Rh(MeCp)(chd) adsorbed on Rh(211) precovered with 1.7 (MeCp) per nm², 1.78 nm² cell, chd: 1,3-cyclohexadiene by rev-vdW-DF2 (remark: an adsorbed state may be short-lived; the layer has a lower arrangement that the search missed) => minimum Rh(ads)-Rh(surf) bond distance 2.64 Å, shortest C–Rh bond length between adsorbate and surface 2.11 Å, longest carbon-carbon bond length in the adsorbate 1.54 Å, longest Rh–C bond in the adsorbed species 2.25 Å